Simulation summary

a Ge dangling-bond center with three Ge-O back bonds near the interface of nitrided GeO$_{2}$ on (001)-oriented Ge (5.1 Å into the amorphous GeO2 from interface 1, total charge 0, reaction: Ge• + HCl → Ge-Cl + H) was studied in r2SCAN (remark: one path at one site in one model; the released atom ends up bonded, not free; not checked against measurements), where its forward barrier equals 0.87 eV, its reverse barrier equals 1.10 eV and its reaction energy (final less initial state) equals -0.24 eV. Within DD-RSH-CAM, Y at the Mg position (Y$_{Mg}$) in MgZn$_{7}$Se$_{8}$ (space group F$\bar{4}$3m, #216) (chemically ordered alloy) (remark: this method missed its lab check) is found to have a highest stable charge of 1 e and a lowest stable charge of 0.00 e. the Ruddlesden–Popper (RP) compound Ba$_{4}$Ti$_{3}$O$_{10}$ ((001) epitaxial film at a biaxial misfit strain of -2%, I4/mmm phase) was studied in LDA (remark: not checked against measurements), where its strain energy relative to the stress-free cell equals 163.5 meV per formula unit and its mean in-plane stress (positive if tensile) equals -6.5 GPa. Al on Ti's site in rutile TiO2 (space group P42/mnm) (in the growth that favours it most, with chemical potentials relative to the elements of -6.62 eV for Al and -7.76 eV for Ti) was studied in r2SCAN with HSE06 band edges (remark: not checked against measurements), where its formation energy with Fermi level at valence band top (charge +1) equals 1.64 eV. Within r2SCAN ΔSCF on HSE06 geometries, an O atom (bonded to 4 Hf at 2.11 to 2.59 Å; 4.5 Å from the defect's centre; 3.4 Å into the amorphous HfO2 from the other interface) at an O vacancy (charge +1; spin moment 1 μB; 4.1 Å into the amorphous HfO2 from the interface) in a stack of amorphous HfO2 on amorphous Al2O3 (remark: atoms' shifts narrowly missed their lab check; one small model of the interface; the mean of any spin-split line; includes a wider rearrangement of the stack) is found to have a core-level O 1s binding-energy shift (relative to the mean line inside the amorphous HfO2 without the defect) of -0.10 eV. Within RPBE//r2SCAN+rVV10, the reaction Zr(CH3COO)2* + CH3COOH(g) → Zr(CH3COO)3* + H* (on O) at a top Zr atom (originally bonded to 6 O) on clean ($\bar{1}$11) facet of m-ZrO$_{2}$ (periodic surface cell, 1.33 nm² in area) (remark: not checked against measurements; a state may be metastable) is found to have a reaction energy of the ligand's uptake of -0.60 eV. Within r2SCAN on HSE06 geometries, O at the P position next to the H interstitial (O$_{P}$–H$_{i}$) in InP (indium phosphide) (charge +1, spin 1/2, about C3v symmetry, nucleus: P with 4 In at 2.55 to 2.56 Å, 8.11 Å from the atom with the most spin, mean of 3 alike) (remark: this charge is never the stable one) is found to have a net spin on the atom (in its Voronoi cell) of 0.016 electrons. The recoil ejection of SiBr from the surface of (100) face of silicon, 2×1 reconstructed and covered with one hydrogen per dimer atom, after 6.8 hydrogen atoms per square nanometer are swapped for bromine (16.44 eV of recoil energy imparted along the outward normal to the entire SiBr moiety, attached via 3 Si–Si bonds with its Si lying 2.10 Å beneath the topmost atom, 1.18 nm² simulation cell, 0 K, single run) was studied in r2SCAN molecular dynamics, where its kinetic energy of the SiBr along the normal (at 82.05 fs) equals 7.22 eV, its kinetic energy of the SiBr along the normal (at 96.02 fs) equals 6.76 eV, its kinetic energy of the SiBr along the normal (at 110.94 fs) equals 6.51 eV, its kinetic energy of the SiBr along the normal (at 123.7 fs) equals 6.42 eV and its kinetic energy of the SiBr along the normal (at 139.19 fs) equals 6.37 eV. Within r2SCAN+rVV10, the band of the antisymmetric C-H stretch of CH3 bonded to N (4 modes per cell) at the reacting site after the step SiMe3(NMe2) → SiMe3* + NMe2* on uncovered GaN(10$\bar{1}$0) (computational cell 1.0 nm² in area) (remark: the product may have lower forms) is found to have a harmonic wavenumber of the band's lowest mode of 2965 cm-1 and a harmonic wavenumber of the band's highest mode of 2989 cm-1. Within r2SCAN+rVV10, the band of the Zr-O stretch of O bonded to Mo and three Zr (mixed with the Mo-O stretch of O bonded to Mo and three Zr; Zr-O stretch of O bonded to Mo and Zr; one mode per cell) at the reacting site after the step O-H* + MoO2Cl2 → O-MoO2Cl* + HCl on hydroxylated monoclinic ZrO$_{2}$($\bar{1}$11) slab carrying 4.5 bridging OH groups per square nanometer (computational cell 1.3 nm² in area) (remark: not checked against measurements; the product may have lower forms; less sure, as it couples to atoms that were held) is found to have an infrared intensity (per cell, field normal to the surface) of 1.4 km/mol. Vacancy-assisted Y migration in V$_{2}$N (divanadium nitride) (space group P$\bar{3}$1m, #162) (at a V lattice site with a paired V vacancy, rich limits bounded by the pure elements or by spontaneously forming vacancies, no competing compounds included) was studied in optB86b-vdW on r2SCAN geometries (remark: the same calculation in r2SCAN missed its lab check; diffusion in real samples may be far faster), where its activation energy of diffusion with equilibrium vacancies (V-rich) equals 4.98 eV and its activation energy of diffusion with equilibrium vacancies (N-rich) equals 3.34 eV. Re interstitial migration in NiSi$_{2}$ (nickel disilicide) (space group Fm$\bar{3}$m, #225) was studied in r2SCAN, where its Bader charge of Re (in the lowest state) equals -0.61 e, its magnetic moment of Re (in the lowest state) equals 0 μB, its relaxation volume (in the lowest state) equals 13.2 Å³, its shortest Re-Si distance (in the lowest state) equals 2.48 Å and its shortest Re-Ni distance (in the lowest state) equals 2.73 Å. SiH$_{2}$Br$_{2}$* → SiH$_{2}$Br* + Br* on the Mo/Si-terminated (110) surface of tetragonal MoSi$_{2}$ was studied in RPBE//rev-vdW-DF2 (remark: it probably has a faster way to split; the saddle is mainly another motion than the bond's breaking), where its activation barrier from the adsorbed reactant equals 0.16 eV and its energy of the transition state relative to the gas-phase reactant equals -0.71 eV. Within r2SCAN molecular dynamics, one impact of a neutral 50 eV Ar atom on amorphous SiO$_{2}$ covered with Si-CH$_{3}$ at 4.1 per 100 Å² (incident along the normal, on a line that passes 0.98 Å from H 1.2 Å above the top and 1.54 Å from H 1.4 Å above the top, slab at 0 K) (remark: not checked against measurements; the total energy wasn't well conserved; the slab is thin for this impact; one trajectory, not a mean; a learned potential made the glass) is found to have a kinetic energy of the transmitted Ar of 3.04 eV and a share of its energy that the transmitted Ar keeps of 6.1 %. O loss from adsorbed HCOOH to give CHOH* and O* on Ru(0001) after preadsorption of 1.9 C5H5 per nm² (slab area 1.59 × 10⁻¹⁴ cm² per cell) was studied in RPBE//rev-vdW-DF2 (remark: not checked against measurements; an adsorbed state may be short-lived), where its reaction energy (each species adsorbed separately) equals -0.13 eV. Within HSE06, H_i in a-In-Sc-O (In:Sc = 5:1) (remark: a learned potential made the glass; not checked against measurements; in r2SCAN it would probably ionise first at some sites) is found to have a standard deviation over sites of the lowest single-hop barrier (charge -1, H moves among the metals) of 0.34 eV. Within HISS, an S vacancy with added N near the interface of amorphous SiO2 on monolayer MoS2 (1.5 Å into the monolayer MoS2 from interface 1) (remark: one site in one model; not checked against measurements) is found to have a passivation reaction energy (negative if exothermic) exchanging atoms with N2 molecules (Fermi level at mid-gap of monolayer MoS2) of -0.99 eV and a passivation reaction energy (negative if exothermic) from NH3, releasing 3/2 H2 (Fermi level at mid-gap of monolayer MoS2) of 0.24 eV. Within r2SCAN+rVV10, a Cl atom (bonded to S, and to Hf of the surface) of intact adsorbed SOCl2 on hydroxylated monoclinic HfO2(-111), with 2.3 terminal OH and 2.3 bridging OH per nm² (coverage 0.76 per nm²) (remark: partly dissociated, with a bond stretched by over 18%; at best metastable, as a reacted form is lower) is found to have a bond length Cl-S of 2.33 Å, a bond length Cl-Hf (to the surface) of 2.68 Å and a height above the adsorbate-free surface's top heavy atom of 0.8 Å. the gas-phase ion-pair formation e⁻ + InF3(NCMe) → InF2(NCMe)⁺ + F⁻ + e⁻ (NCMe: acetonitrile) was studied in CCSD(T)//ωB97X-D3(BJ) (remark: not checked against measurements), where its thermochemical threshold energy at 0 K equals 8.67 eV. Within r2SCAN on HSE06 geometries, N on B's site next to N on B's site in h-BN (space group P63/mmc) (at the measured lattice, charge -1, spin 1/2, about C1 symmetry, nucleus: N with 2 B at 1.42 to 1.44 Å and 1 N at 1.46 Å, 4.13 Å from the atom with the most spin) (remark: a lower, rearranged state exists) is found to have a quadrupole coupling eQVzz/h of ¹⁴N of 4.26 MHz and a net spin on the atom (in its Voronoi cell) of 0.016 electrons. the aqueous cleavage of the Si-H bond of SiH-H on an edge of a ten-atom cage cut from silicon and capped with H, as on a (100) face (a cluster model of silicon) by water (helped by NH3) (3 further explicit waters, etchant at 1 mol/L, associative path) was studied in r2SCAN-D4/SMD//B3LYP-D4 (remark: this method missed its lab check; the change with temperature is unreliable), where its log10 of the Eyring rate per bond in s⁻¹ (80 °C, 1 mol/L of etchant) equals -0.5. Si–N bond cleavage in Si(OH)$_{2}$F-NHSiH$_{3}$ (a silicon nitride cluster model) by HF$_{2}$⁻ with NH$_{4}$⁺ in aqueous solution (associative mechanism, 3 additional explicit waters, preformed etchant complex at 1 mol/L) was studied in ωB97M-V/C-PCM//B3LYP-D4 (remark: this method missed its lab check), where its Gibbs energy of the reactant complex relative to the separated reactants (25 °C) equals 18.6 kJ/mol, its Gibbs energy of the first transition state relative to the separated reactants (Si-F forms, 25 °C) equals 51.4 kJ/mol, its Gibbs energy of the first intermediate relative to the separated reactants (adduct, 25 °C) equals 17.9 kJ/mol, its Gibbs energy of the second transition state relative to the separated reactants (H transfer, 25 °C) equals 30.5 kJ/mol, its Gibbs energy of the second intermediate relative to the separated reactants (adduct, 25 °C) equals -0.1 kJ/mol and its Gibbs energy of the third transition state relative to the separated reactants (Si-N breaks, 25 °C) equals 7.9 kJ/mol. Mo at the Al position (Mo$_{Al}$) in AlN (aluminum nitride) (total magnetic moment 1 μB for q = +2 and 2 μB for q = +1) was studied in HSE06 (remark: such values missed their lab check), where its emission width at 0 K (electron capture at charge +2) equals 0.57 eV and its emission width at 0 K (hole capture at charge +1) equals 0.55 eV. Within rev-vdW-DF2, detachment of the CH$_{2}$CH$_{2}$CHCHCH$_{2}$CHCHCH ring from Pt(cyclo[CH$_{2}$CH$_{2}$CHCHCH$_{2}$CHCHCH])* on Pt(111), with both the ring and Pt remaining adsorbed (remark: this method missed its lab check; the saddle has no imaginary mode on a rigid slab; the barrier may be too low, as DFT didn't follow the whole path; the barrier may be far too high, as the path may not begin at the reactant's lowest pose; DFT didn't follow the whole path) is found to have an activation barrier from the adsorbed reactant of 1.34 eV.